Calculations on Be on Ga's site next to a vacancy of O in β-Ga2O3 (C2/m) (on the Ga site with 4 O neighbours at a mean 1.84 Å and the O site with 3 Ga neighbours at a mean 1.91 Å, net spin 1 μB at charge 0 and 0 μB at charge -1, in a metastable form at charge -1) with HISS (remark: one charge is never the lowest (negative U); the host also self-traps holes; such barriers missed their lab check, and real ones can be far lower) yield a classical hole trapping barrier from configuration-coordinate potential energy curves, defect charge -1 before capture of 1.05 eV. Calculations on a Ga atom (neighbours O at 1.83, 1.84, 1.85 and 1.89 Å; nearest metal Ga at 3.03 Å; 5.36 Å from the defect) at an O vacancy holding one H (charge 0; as H on metal; the missing O was bonded to 1 In and 3 Ga; nearest metals Ga at 1.4 Å, Ga at 2.2 Å, In at 2.3 Å, Ga at 2.7 Å and Ga at 3.3 Å) in amorphous indium gallium oxide with an atomic In:Ga ratio of 1:2 with LAK on r²SCAN geometries (remark: not checked against measurements; a learned potential made the glass; it may ionize in a larger cell; the isotropic part lacks core polarization; this form is never the stable one in HSE06) yield an isotropic average Tr(A)/3 of the ⁶⁹Ga hyperfine tensor of 106 MHz, a ⁶⁹Ga principal HFCC (smallest in magnitude) of 102 MHz, a principal ⁶⁹Ga hyperfine coupling constant of intermediate magnitude of 102 MHz and a largest-magnitude principal value of the ⁶⁹Ga hyperfine tensor of 112 MHz. Calculations on H interstitial near the interface of a-SiO₂ and the (010) face of β-phase Ga₂O₃ (amorphous SiO₂ layer, 0.6 Å away from interface 2, bonded to 1 oxygen when the charge is +1 and to 1 gallium when it is -1) with HSE06 (remark: one site in one model; one charge is only metastable; this method missed its lab check) yield a (+1/0) defect level above E_V of β-Ga₂O₃ of 6.29 eV, a transition level below conduction band of β-Ga2O3 (+1/0) of -2.09 eV, a thermodynamic charge-state transition energy (+1/0) measured from the valence band top of amorphous SiO₂ of 6.04 eV and a trap depth below the conduction band of amorphous SiO₂, +1/0 transition of 1.43 eV. With r²SCAN molecular dynamics, we obtain for the recoil ejection of Ru from the surface of clean RuAl(110) (kick along the outward normal to the Ru atom, which has 4 Ru-Ru and 6 Ru-Al bonds to the surface and is outermost, 1.00 nm² cell at 0 K) (remark: not checked against measurements) an estimated residual outward kinetic energy of Ru after escape, for a recoil energy of 7.863 eV of 0.12 eV, an estimated residual outward kinetic energy of Ru after escape, for a recoil energy of 8.295 eV of 0.53 eV and an estimated residual outward kinetic energy of Ru after escape, for a recoil energy of 10.47 eV of 2.68 eV. Calculations on CH₃OH on O-precovered Ru(0001) (9.8 O/nm²) (periodic surface cell of 1.02 square nanometres) with RPBE//rev-vdW-DF2 (remark: the same calculation in rev-vdW-DF2 missed its lab check on clean surfaces) yield a ΔE_ads (negative for stable adsorption) of -0.33 eV and a change in adsorbate binding energy from the clean surface (positive = weakened, negative = strengthened) of -0.21 eV. Calculations on a Si dangling bond (backed by three N) with P in place of the Si near the interface of Si3N4 on the polar faces of Al0.25Ga0.75N (1.0 Å into the amorphous Si3N4 from interface 2, the N face, (000-1), of Al0.25Ga0.75N against Si3N4) with HSE06 (remark: one site in one model; shallow levels aren't counted; the defect moves or rebonds away from this site) yield a q(E_F = E_VBM), Al₀.₂₅Ga₀.₇₅N of 2 e and a lowest-energy charge state with the Fermi level at the Al₀.₂₅Ga₀.₇₅N CBM of -1 e. Calculations on the surface step AlH(CH₃)₂* + CuI* → AlH(CH₃)₂I* + Cu* on the Al/Cu-terminated (001) surface of η2-CuAl, indexed with b < c < a with optB88-vdW//rev-vdW-DF2 (remark: the same calculation in rev-vdW-DF2 missed its lab check) yield an activation barrier with respect to the separately adsorbed reactants of 0.97 eV. With BEEF-vdW on rev-vdW-DF2 geometries, we obtain for an ordered monolayer of the carboxylic acid C11H5F17O2 (R-COOH → RCOO* + ½ H2, R = 1H,1H,2H,2H-perfluorodecyl) on clean Al(111) (remark: this kind of calculation missed its lab check) a most favourable monolayer density in terms of energy per molecule (of 2.42, 2.9 and 3.63) of 2.90 molecules/nm². Calculations on isolated manganese adatom on an unsupported 2H-WS₂ monolayer with rev-vdW-DF2 (remark: its spin or shape changed in this method; not checked against measurements) yield a binding energy of the free neutral atom to the sheet (positive if bound) of 0.64 eV. Calculations on the reaction Si-Si + H2 → Si-H + H-Si of one molecule with one Si-Si bond in Si-rich hydrogenated amorphous silicon nitride (a-SiN:H, 13 at.% H, Si₅₂N₅₆H₁₆ supercell) (search over bonds of this kind, lowest result) with r²SCAN on r²SCAN+rVV10 geometries (remark: barely checked against measurements; the glass is a bond-switching model; probably about 0.2 eV too low, to judge by coupled cluster on molecules) yield a transition state energy E_TS (referenced to the free gas and pristine glass) of 1.44 eV. Calculations on an O atom (neighbours Zn at 1.90 Å (which has 4 O), Zn at 1.94 Å (5 O), In at 2.23 Å (5 O); 2.6 Å from the defect) at interstitial H (charge -1; as H on metal; nearest metals Zn at 1.6 Å, In at 2.0 Å, Zn at 2.7 Å, Zn at 2.8 Å and Zn at 3.1 Å) in a-InGaZnO (In:Ga:Zn = 4:2:3) with HSE06 ΔSCF on r²SCAN geometries (remark: not checked against measurements; a learned potential made the glass; usually not the lowest form at this charge; includes a lasting rearrangement of the glass; without the cell's charged background, about 0.2 eV higher per unit of positive charge) yield a core-electron binding energy shift ΔCEBE of O 1s from the O mean in the defect-free film of -1.22 eV. With r2SCAN, we obtain for an ordered alloy with Ga substituting for 1 of 8 Al atoms in aluminum nitride (AlN) (P6₃mc, hexagonal) (WZ structure, P3m1 Al₇GaN₈ cell, charge state q = 0) (remark: good to about 1 Å³) a volume change per Ga atom relative to the pure host of 2.1 Å^3. With r2SCAN, we obtain for P migration by the interstitial mechanism in NbAl3 (I4/mmm) (at the highest saddle for diffusion in three dimensions, P next to 4 Al and 2 Nb, host Al displaced off the lattice sites) a Bader charge on P of -2.54 e and a P Bader volume of 22.2 Å^3. Calculations on a complex of an aluminum substitutional on gallium and a zinc substitutional on gallium in gallium nitride (GaN) (charge 0, spin 1/2, about C1 symmetry, nucleus: Al with 4 N at 1.86 to 1.91 Å, part of the defect, 3.83 Å from the atom with the most spin) with DD-PBE0 on HSE06 geometries (remark: the isotropic part lacks core polarization) yield an isotropic ²⁷Al HFCC of -2.51 MHz and a ²⁷Al anisotropic hyperfine constant b (A∥ = a + 2b) of 0.22 MHz. Calculations on gaseous Nb(OEt)5 (name: pentaethoxoniobium) with binary-encounter-Bethe (BEB) theory on G0W0 levels//ωB97X-D3(BJ) (remark: not checked against measurements) yield a Maxwellian-averaged ionization rate coefficient at an electron temperature of 2 eV of 8.8e-16 m³/s, a Maxwellian-averaged ionization rate coefficient at an electron temperature of 3 eV of 7.7e-15 m³/s, a Maxwellian-averaged ionization rate coefficient at an electron temperature of 5 eV of 5.3e-14 m³/s and a Maxwellian-averaged ionization rate coefficient at an electron temperature of 10 eV of 2.9e-13 m³/s. Calculations on inward diffusion of B at the TiN(100) surface (1.4 B atoms/nm², from its most stable site on the surface to that up to 2.15 Å deep) with RPBE + harmonic transition-state theory on rescaled rev-vdW-DF2 geometries and vibrations (remark: not checked against measurements; magnetic, but relaxed without spin; the highest saddle may be that of a move along the surface; the saddle leads to a state with a displaced host atom) yield a log₁₀(k/s⁻¹) at 200 °C of -13.0, a log₁₀(k/s⁻¹) at 300 °C of -8.6 and a log₁₀(k/s⁻¹) at 400 °C of -5.5. With r2SCAN, we obtain for the recoil ejection of H2O from the surface of initially bare amorphous HfO2, then modified (added HBr: 5.0 per nm²) (kick along the outward normal to the group H2O as a whole, which has 1 O-Hf bond to the surface and whose O lies 3.60 Å below the highest atom, 1.19 nm² cell at 0 K) (remark: a learned potential made the glass) a length of the O-Hf bond anchoring it to the surface prior to recoil of 2.22 Å, a mean O–H bond distance within the group prior to the kick of 0.99 Å, a total Bader charge of the group before recoil of 0.01 e, a q_Bader of the kicked O (before the kick) of -1.37 e and a mean Bader charge ⟨q_Hf⟩ of its bonding partners before the recoil of 2.61 e. Calculations on a single Pd adatom at a close-packed step of Mo(110) with transition-state theory on RPBE with r²SCAN+rVV10's prefactor (remark: the same calculation in r2SCAN+rVV10 missed its lab check on barriers; the prefactor is assumed, and may be tenfold off) yield a single-path rate of adatom descent at the step via atomic exchange at 25 °C of 1.2e-06 s⁻¹, a single-path rate of adatom descent at the step via atomic exchange at 100 °C of 0.0053 s⁻¹, a single-path rate of adatom descent at the step via atomic exchange at 250 °C of 72 s⁻¹ and a single-path rate of adatom descent at the step via atomic exchange at 400 °C of 14000 s⁻¹. With PBEsol on r²SCAN geometries, we obtain for an Ga atom dissolved interstitially in amorphous Ti₃₈B₂₅N₃₇ (starting positions at the largest voids, after relaxation, mean over sites) (remark: the same calculation in r2SCAN missed its lab check; a learned potential made the glass; some hops end in hardly any well; single hops understate the barrier to diffusion) a lowest barrier for a single hop of 1.14 eV and an E_sol at the saddle point of the easiest hop, referenced to bulk Ga of 1.84 eV. With ωB97X-D3(BJ), we obtain for the gas-phase formation of SiHI₃ and HCl from SiHClI₂ and HI by protonolysis a Δ‡S at 298 K and 1 bar (singlet PES, referenced to separated reactants) of -143.9 J/(mol K) and a ΔZPE‡ (singlet, relative to separated reactants) of 0.7 kJ mol⁻¹. Calculations on Sb replacing the dangling-bond Si (backed by two Si and one O) near HfO₂ on Si(001) (0.6 Å into the silicon from its lower (001) interface with HfO₂ (interface 2)) with HISS (remark: one site in one model; a metastable level in HSE06; the same calculation in HSE06 missed its lab check) yield a thermodynamic charge-state transition energy (-1/-2) from the top of the silicon valence band of 1.39 eV. Calculations on a complex of a boron substitutional on silicon and antisite oxygen on the nitrogen sublattice in disilicon dinitride oxide (Si₂N₂O) (Cmc2₁, orthorhombic) (charge -1, spin 1/2, about C1 symmetry, nucleus: Si with 1 O at 1.65 Å and 3 N at 1.69 to 1.75 Å, 3.07 Å from the atom with the most spin) with PBEsol on HSE06 geometries (remark: this charge is never the stable one; the isotropic part lacks core polarization) yield an A_iso(²⁹Si) of -195 MHz and an A_dip(²⁹Si) (A∥ = A_iso + 2A_dip) of -5.96 MHz. Calculations on the decomposition of *IrCl(CO)₃ to *IrCl(CO)₂ and *CO on C₂H₅-modified Ir(111) (C₂H₅ coverage 3.9 nm⁻²) (periodic surface cell of 1.03 square nanometres) with harmonic transition-state theory on RPBE//rev-vdW-DF2 (remark: the layer rearranges into a higher form than its reference, and a lower one may exist; an adsorbed state may be short-lived; it may split as it lands; may be too fast, as any rise to the separated fragments isn't counted; the reactant is unbound in this method, so this means little) yield a log10 of the rate constant of the forward reaction in s⁻¹ at 200 °C of 7.7, a log10 of the rate constant of the forward reaction in s⁻¹ at 300 °C of 8.6 and a log10 of the rate constant of the forward reaction in s⁻¹ at 400 °C of 9.1. With HSE06, we obtain for Si on Ga's site with added H near the interface of Si3N4 on the polar faces of GaN (0.8 Å into the GaN from interface 1, the Ga face, (0001), of GaN against Si3N4) (remark: one site in one model; its depth differs with its charge; this method missed its lab check) an E(+2/0) − E_V, with E_V of GaN of 2.73 eV.